Simulation summary

With SevenNet-l3i5 (machine-learned potential), we obtain for RbLi2LaCl6 (R-3) a heat of formation of -2.1 eV atom⁻¹.